With hybrid DFT (HSE06), we obtain for an N vacancy with added O near the interface of SiO2 on Si3N4 (model 2) (depth in a-Si3N4 = 0.0 Å, relative to interface 1) (remark: one site in one model; shallow levels aren't counted) a thermodynamically stable charge state with EF at the valence band maximum of amorphous Si3N4 of 1 e and a stable charge state at the CBM of amorphous Si3N4 of -1 e.